First-principles data

Compound; Space group; Theory; Nearest neighbours (Rh–O) [Å]; Nearest neighbours (Li–O) [Å]; Nearest neighbours (Na–O) [Å]
monoclinic RhLiNa2O4; #10; DFT (r2SCAN); 1.89; 2.07; 2.26